Simulation summary

amorphous In-Ga-Zn oxide (In:Ga:Zn = 2:1:1), O atom (bonded to 4 In; 3.37 Å from the defect) at an O vacancy (charge +2; the missing O was bonded to 1 In, 2 Ga and 1 Zn; nearest metals In at 1.9 Å, Ga at 2.2 Å, Zn at 2.2 Å, Ga at 2.3 Å and Zn at 2.9 Å)
functional: DFT (r2SCAN)
remark: not checked against measurements; a learned potential made the glass; without the cell's charged background, about 0.2 eV higher per unit of positive charge; with the core hole its sign may differ
initial-state O 1s binding-energy shift (relative to its element's mean in the defect-free film): 0.35 eV
initial-state O 1s binding-energy shift (relative to the same atom without the defect): 0.09 eV

Ga-Zn-O in the amorphous phase (Ga:Zn at. ratio 1:2), O atom (neighbours Ga at 1.87 Å (which has 4 O), Zn at 1.97 Å (4 O), Zn at 2.03 Å (4 O), Zn at 2.43 Å (5 O); 2.29 Å from the defect) at an O vacancy (charge +2; the missing O was bonded to 1 Ga and 2 Zn; nearest metals Zn at 2.0 Å, Ga at 2.0 Å, Zn at 2.2 Å, Ga at 3.2 Å and Zn at 3.2 Å)
functional: DFT (r2SCAN)
remark: not checked against measurements; a learned potential made the glass; includes a lasting rearrangement of the glass; without the cell's charged background, about 0.2 eV higher per unit of positive charge; with the core hole its sign may differ
initial-state O 1s binding-energy shift (relative to its element's mean in the defect-free film): 0.28 eV
initial-state O 1s binding-energy shift (relative to the same atom without the defect): 0.62 eV

Ir(CH2CHCH2)* dissociation to Ir(CH2CHCH)* + H* at the (100) surface of iridium
functional: harmonic transition-state theory on rev-vdW-DF2
remark: this method missed its lab check on barriers
log10 of the forward rate constant in s⁻¹ (200 °C): 10.6
log10 of the forward rate constant in s⁻¹ (300 °C): 11.1
log10 of the forward rate constant in s⁻¹ (400 °C): 11.4
log10 of the backward rate constant in s⁻¹ (300 °C, per site at unit coverages): 7.7

antiferrodistortive SrTiO3, Mo atom occupying a Ti lattice site, charge 0, spin 1, about C4h symmetry, nucleus: O with 1 Mo at 1.96 Å, 1 Ti at 1.97 Å and 2 Sr at 2.70 to 2.71 Å, 1.96 Å from the atom with the most spin, mean of 4 alike
functional: hybrid DFT (HSE06)
remark: some of the distortion may be the host's own
principal ¹⁷O hyperfine value (smallest in size): 3.62 MHz
principal ¹⁷O hyperfine value (middle in size): -4.44 MHz
principal ¹⁷O hyperfine value (largest in size): 6.10 MHz
core-polarization part of the isotropic ¹⁷O hyperfine coupling: 0.86 MHz

In-Zn-O in the amorphous phase (In:Zn at. ratio 5:1), In atom (neighbours O at 2.15, 2.16, 2.18, 2.23 and 2.45 Å; H at 1.82 Å; nearest metal Zn at 3.06 Å; 1.82 Å from the defect) at an O vacancy holding one H (charge -1; as H on metal; the missing O was bonded to 3 In; nearest metals In at 1.7 Å, In at 1.9 Å, In at 2.3 Å, Zn at 3.0 Å and In at 3.8 Å)
functional: HSE06 on r²SCAN geometries
remark: such values missed their lab check, which had only other elements; a learned potential made the glass; it may ionize in a larger cell; metals trap two of the electrons, and in HSE06 such forms are almost never as stable as charge +1
quadrupole coupling C_Q of ¹¹⁵In: 179 MHz
field-gradient asymmetry η: 0.61

bare W(110) following sulfur adsorption, 14.2 × 10¹⁴ cm⁻² S added, 0.85 nm² cell
functional: RPBE//r²SCAN+rVV10
remark: a rebuilt layer, which a real surface needn't reach; r2SCAN+rVV10 missed its lab check on level shifts
work function: 6.18 eV
change in work function from the unmodified surface: 1.53 eV

α-cristobalite SiO2(101) with 4.9 single silanols per nm², etch step (*CH2)2(*O)SiF + H2O(g) → (*CH2)2SiF(OH) + *OH (H2O breaking the Si-O back bond; CH2 in place of two of the site's O neighbours), 1.63 nm² cell
functional: r²SCAN+rVV10
remark: not checked against measurements
adsorption energy before reaction (negative if bound): -0.71 eV
reaction energy (from the separated reactants to the product): 0.28 eV
reaction energy (from the separated reactants to the product, at the best site found): 0.22 eV

free-standing phosphorene monolayer with Al at one P site
functional: r²SCAN+rVV10
remark: such values missed their lab check
transition level above valence band (0/-1): 1.29 eV
transition level below conduction band (0/-1): -0.26 eV
transition level relative to the vacuum level (0/-1): -3.90 eV